Crystal  System  Method  Bond length from Cr to the ligand's phenolic O [Å]  Distance from Cr to the nearest coordinated water oxygen [Å]  Greatest chromium–oxygen bond length to an aqua ligand [Å]
aqueous [Cr(C6H4O2)(H2O)4]⁺  octahedral, quartet, ligand bound by 2 phenolic O; ligand, in any protonation state: catecholate  B3LYP-D4/C-PCM with no outer waters  1.900  2.044  2.076